Computed values

* wurtzite ZnO (space group P63mc), Tc on Zn's site, net spin 3 μB at charge +2 and 4 μB at charge +1, in a metastable form at charge +2: DFT-r2SCAN (remark: such values missed their lab check) Franck–Condon energy EFC in final charge state +2, from the ground-state geometry of initial charge state +1 0.99 eV, HR factor, q = +2, starting at the q = +1 geometry 30, effective mode energy in charge state +2, one-dimensional +2/+1 configuration coordinate 29 meV, effective mode energy in charge state +1, one-dimensional +2/+1 configuration coordinate 26 meV
* rutile tin dioxide (space group P42/mnm), Mo_Sn center, net spin moment: 0 μB for charge +2, 1 μB for charge +1: DFT-r2SCAN (remark: such values missed their lab check) Franck–Condon energy EFC in final charge state +2, from the ground-state geometry of initial charge state +1 0.76 eV, HR factor, q = +2, starting at the q = +1 geometry 17, effective mode energy in charge state +2, one-dimensional +2/+1 configuration coordinate 37 meV, Franck–Condon energy EFC in final charge state +1, from the ground-state geometry of initial charge state +2 0.78 eV, HR factor, q = +1, starting at the q = +2 geometry 17, effective mode energy in charge state +1, one-dimensional +2/+1 configuration coordinate 37 meV
* α-quartz silica, V_O-F_O, net spin moment: 0 μB for charge +3, 1 μB for charge +2, metastable defect configuration for charge +2: DFT-r2SCAN (remark: one charge is never the lowest (negative U); the pair isn't bound at some charges; an unsure charge correction; such values missed their lab check) Franck–Condon energy EFC in final charge state +3, from the ground-state geometry of initial charge state +2 2.15 eV
* zinc-blende gallium phosphide, As_Ga center, net spin moment: 0 μB for charge 0, 1 μB for charge -1: HISS (remark: such values missed their lab check) Franck–Condon energy EFC in final charge state 0, from the ground-state geometry of initial charge state -1 0.72 eV, HR factor, q = 0, starting at the q = -1 geometry 37, effective mode energy in charge state 0, one-dimensional 0/-1 configuration coordinate 19 meV, effective mode energy in charge state -1, one-dimensional 0/-1 configuration coordinate 11 meV, emission FWHM at 0 K for hole capture in charge state -1 0.21 eV
* wurtzite gallium nitride (space group P63mc), V_Ga-Mg_Ga, net spin moment: 2 μB for charge 0, 3 μB for charge -1, metastable defect configuration for charge 0: DD-r2SCAN (remark: may be a broken-symmetry spin state; the spin is unsure; such values missed their lab check) Franck–Condon energy EFC in final charge state 0, from the ground-state geometry of initial charge state -1 0.59 eV, HR factor, q = 0, starting at the q = -1 geometry 15, effective mode energy in charge state 0, one-dimensional 0/-1 configuration coordinate 34 meV, Franck–Condon energy EFC in final charge state -1, from the ground-state geometry of initial charge state 0 0.46 eV, HR factor, q = -1, starting at the q = 0 geometry 11, effective mode energy in charge state -1, one-dimensional 0/-1 configuration coordinate 32 meV
* 4H-silicon carbide, V_Si-Sc_Si, kk configuration on Si sites, total magnetic moment 2 μ_B for q = -1 and 3 μ_B for q = -2, metastable configuration for q = -2: DFT-r2SCAN (remark: the same atoms are lower as another defect; the spin is unsure; a lower electronic state was found; the pair isn't bound at some charges; such values missed their lab check) Franck–Condon energy EFC in final charge state -1, from the ground-state geometry of initial charge state -2 0.34 eV, Franck–Condon energy EFC in final charge state -2, from the ground-state geometry of initial charge state -1 1.80 eV
* β-Si3N4 (space group P63/m), Tc on Si's site, net spin 1 μB at charge 0 and 0 μB at charge -1: HISS (remark: such values missed their lab check) Franck–Condon energy EFC in final charge state 0, from the ground-state geometry of initial charge state -1 0.71 eV, HR factor, q = 0, starting at the q = -1 geometry 12, effective mode energy in charge state 0, one-dimensional 0/-1 configuration coordinate 47 meV, Franck–Condon energy EFC in final charge state -1, from the ground-state geometry of initial charge state 0 0.73 eV, HR factor, q = -1, starting at the q = 0 geometry 12, effective mode energy in charge state -1, one-dimensional 0/-1 configuration coordinate 48 meV
* rutile germanium dioxide (space group P42/mnm), Au_Ge center, net spin moment: 0 μB for charge +1, 1 μB for charge 0, metastable defect configuration for charge 0: DD-r2SCAN (remark: such values missed their lab check) Franck–Condon energy EFC in final charge state +1, from the ground-state geometry of initial charge state 0 1.19 eV, HR factor, q = +1, starting at the q = 0 geometry 17, effective mode energy in charge state +1, one-dimensional +1/0 configuration coordinate 65 meV, Franck–Condon energy EFC in final charge state 0, from the ground-state geometry of initial charge state +1 1.18 eV, HR factor, q = 0, starting at the q = +1 geometry 18, effective mode energy in charge state 0, one-dimensional +1/0 configuration coordinate 60 meV
* tetragonal strontium titanate, Os_Ti center, net spin moment: 2 μB for charge +2, 3 μB for charge +1: DFT-r2SCAN (remark: depends on the cell's size; may include a distortion of the host itself; such values missed their lab check) Franck–Condon energy EFC in final charge state +2, from the ground-state geometry of initial charge state +1 0.73 eV, HR factor, q = +2, starting at the q = +1 geometry 13, effective mode energy in charge state +2, one-dimensional +2/+1 configuration coordinate 43 meV, Franck–Condon energy EFC in final charge state +1, from the ground-state geometry of initial charge state +2 0.77 eV, HR factor, q = +1, starting at the q = +2 geometry 14, effective mode energy in charge state +1, one-dimensional +2/+1 configuration coordinate 44 meV
* C (space group Fd-3m), S on C's site, net spin 1 μB at charge +1 and 0 μB at charge 0: DD-r2SCAN (remark: such values missed their lab check) Franck–Condon energy EFC in final charge state +1, from the ground-state geometry of initial charge state 0 0.59 eV, HR factor, q = +1, starting at the q = 0 geometry 10, effective mode energy in charge state +1, one-dimensional +1/0 configuration coordinate 56 meV, Franck–Condon energy EFC in final charge state 0, from the ground-state geometry of initial charge state +1 0.50 eV, HR factor, q = 0, starting at the q = +1 geometry 7.6, effective mode energy in charge state 0, one-dimensional +1/0 configuration coordinate 66 meV
* alpha-Al2O3 (space group R-3c), interstitial Mo, net spin 2 μB at charge +2 and 1 μB at charge +1: DD-r2SCAN (remark: such values missed their lab check) Franck–Condon energy EFC in final charge state +2, from the ground-state geometry of initial charge state +1 1.17 eV, HR factor, q = +2, starting at the q = +1 geometry 13, effective mode energy in charge state +2, one-dimensional +2/+1 configuration coordinate 81 meV, Franck–Condon energy EFC in final charge state +1, from the ground-state geometry of initial charge state +2 1.17 eV, HR factor, q = +1, starting at the q = +2 geometry 13, effective mode energy in charge state +1, one-dimensional +2/+1 configuration coordinate 81 meV
* bixbyite indium oxide (space group Ia-3), As_O center, net spin moment: 1 μB for charge +4, 0 μB for charge +3: DFT-r2SCAN (remark: it has rearranged away from the named sites; one charge is never the lowest (negative U); such values missed their lab check) Franck–Condon energy EFC in final charge state +4, from the ground-state geometry of initial charge state +3 0.85 eV, HR factor, q = +4, starting at the q = +3 geometry 39, effective mode energy in charge state +4, one-dimensional +4/+3 configuration coordinate 17 meV, Franck–Condon energy EFC in final charge state +3, from the ground-state geometry of initial charge state +4 0.75 eV, HR factor, q = +3, starting at the q = +4 geometry 32, effective mode energy in charge state +3, one-dimensional +4/+3 configuration coordinate 18 meV
* hexagonal lanthanum oxide, Cr_La center, net spin moment: 4 μB for charge -1, 5 μB for charge -2, metastable defect configuration for charge -1: HISS (remark: one charge is never the lowest (negative U); the spin is unsure; such values missed their lab check) Franck–Condon energy EFC in final charge state -1, from the ground-state geometry of initial charge state -2 1.61 eV, HR factor, q = -1, starting at the q = -2 geometry 44, effective mode energy in charge state -1, one-dimensional -1/-2 configuration coordinate 33 meV, Franck–Condon energy EFC in final charge state -2, from the ground-state geometry of initial charge state -1 1.17 eV, HR factor, q = -2, starting at the q = -1 geometry 46, effective mode energy in charge state -2, one-dimensional -1/-2 configuration coordinate 21 meV
* MgO (space group Fm-3m), vacancy of O, net spin 1 μB at charge +1 and 0 μB at charge 0: HISS (remark: such values missed their lab check) Franck–Condon energy EFC in final charge state +1, from the ground-state geometry of initial charge state 0 1.30 eV, HR factor, q = +1, starting at the q = 0 geometry 18, effective mode energy in charge state +1, one-dimensional +1/0 configuration coordinate 64 meV, Franck–Condon energy EFC in final charge state 0, from the ground-state geometry of initial charge state +1 1.28 eV, HR factor, q = 0, starting at the q = +1 geometry 18, effective mode energy in charge state 0, one-dimensional +1/0 configuration coordinate 65 meV
* 2H-aluminum nitride, Sb_N center, net spin moment: 1 μB for charge +1, 0 μB for charge 0: DFT-HSE06 (remark: such values missed their lab check) Franck–Condon energy EFC in final charge state +1, from the ground-state geometry of initial charge state 0 0.71 eV, HR factor, q = +1, starting at the q = 0 geometry 13, effective mode energy in charge state +1, one-dimensional +1/0 configuration coordinate 45 meV, Franck–Condon energy EFC in final charge state 0, from the ground-state geometry of initial charge state +1 0.77 eV, HR factor, q = 0, starting at the q = +1 geometry 14, effective mode energy in charge state 0, one-dimensional +1/0 configuration coordinate 46 meV
* monoclinic hafnium oxide (space group P21/c), V_O-V_Hf, O sublattice position coordinated by 3 Hf atoms, mean separation 2.08 Å, total spin magnetization 1 μB (charge state -1), 0 μB (charge state -2): DFT-r2SCAN (remark: one charge is never the lowest (negative U); from an extrapolated curve; such values missed their lab check) Franck–Condon energy EFC in final charge state -1, from the ground-state geometry of initial charge state -2 1.06 eV, HR factor, q = -1, starting at the q = -2 geometry 33